Simulation summary

| Crystal | Space group | System | Theory | Result |
|---|---|---|---|---|
| Y₄AgBiS₈ | R3m, no. 160 | electrons | r2SCAN + SOC | thermoelectric power at 900 K and a carrier density of 1e+18 cm⁻³ -694 μV/K; thermoelectric power at 900 K and a carrier density of 1e+19 cm⁻³ -496 μV/K; thermoelectric power at 900 K and a carrier density of 1e+20 cm⁻³ -303 μV/K; thermoelectric power at 900 K and a carrier density of 1e+21 cm⁻³ -136 μV/K |
| carborundum | P3m1, no. 156 | holes | r2SCAN + SOC | thermoelectric power at 900 K and a carrier density of 1e+18 cm⁻³ 740 μV/K; thermoelectric power at 900 K and a carrier density of 1e+21 cm⁻³ 163 μV/K |